NiCuAl2 [R3m] by DFT-PBEsol (remark: doubtful) => average Fermi velocity 4.959 10⁵ m/s
rhombohedral BaHfC₂ [R3m] by DFT-PBE => average Fermi velocity 1.919 10⁵ m/s
δ′-NbN [P63/mmc] by SCAN (remark: doubtful) => average Fermi velocity 4.589 10⁵ m/s
orthorhombic TiZr [Pmmn] by DFT-PBEsol (remark: doubtful) => average Fermi velocity 2.407 10⁵ m/s
trigonal barium disilicide (BaSi₂) [P3̄m1], at the lattice parameters of CaSi₂ by DFT-PBEsol (remark: doubtful) => average Fermi velocity 5.804 10⁵ m/s
trigonal titanium disulfide (TiS₂) [P3̄m1], (0001) plane strained biaxially by +3% by DFT (LDA) => average Fermi velocity 3.016 10⁵ m/s, strain energy 16.86 meV per atom, direction-averaged in-plane stress σip (positive for tension) 5.029 GPa
hexagonal LiRh [P6̄m2] by DFT-PBEsol (remark: doubtful) => average Fermi velocity 3.472 10⁵ m/s
orthorhombic tin (Sn) [Cmmm] by DFT (LDA) => average Fermi velocity 13.86 10⁵ m/s
cubic NiSc [Pm3̄m], +3% biaxial strain parallel to (001), zero out-of-plane strain by DFT-r2SCAN => average Fermi velocity 6.222 10⁵ m/s, strain energy 20.83 meV per atom, direction-averaged in-plane stress σip (positive for tension) 6.899 GPa
hexagonal zirconium nitride (ZrN) [P6₃/mmc], sheared by +2.25% between the [112̄0] and [0001] axes by DFT-PBE (remark: doubtful) => average Fermi velocity 4.640 10⁵ m/s
tetragonal FePtGa₂ [P4/mmm] by DFT-PBE => average Fermi velocity 4.984 10⁵ m/s
AuNiPdSn [P3m1] by revPBE => average Fermi velocity 3.693 10⁵ m/s
ω-titanium, under an applied pressure of 4 GPa by DFT-PBEsol => average Fermi velocity 2.430 10⁵ m/s
rhombohedral silver (Ag) [R3̄m] by revPBE (remark: doubtful) => average Fermi velocity 13.21 10⁵ m/s
L12 ScIr3 [Pm-3m] by DFT-PBE (remark: doubtful) => average Fermi velocity 3.994 10⁵ m/s
InBi [P4/nmm] by optB88-vdW => average Fermi velocity 6.210 10⁵ m/s
CsCl-type LiPd by WC (remark: doubtful) => average Fermi velocity 7.426 10⁵ m/s
δ-tantalum nitride [Fm3̄m] by DFT-PBE => average Fermi velocity 9.836 10⁵ m/s
orthorhombic Hg₃Sb [Pmm2], at the lattice parameters of Ag₃Sb by DFT (LDA) (remark: doubtful) => average Fermi velocity 9.801 10⁵ m/s
hcp Mg [P63/mmc] by RPBE+D3 (remark: doubtful) => average Fermi velocity 9.117 10⁵ m/s
Ag3P [Pmm2] by DFT (LDA) (remark: doubtful) => average Fermi velocity 7.407 10⁵ m/s
monoclinic AuInSn [Cm] by WC (remark: doubtful) => average Fermi velocity 10.59 10⁵ m/s
tetragonal Nb₂PtCu [P4/mmm] by LDA (VWN) (remark: doubtful) => average Fermi velocity 3.059 10⁵ m/s
CuSn [P4/mmm] by DFT-r2SCAN (remark: doubtful) => average Fermi velocity 12.02 10⁵ m/s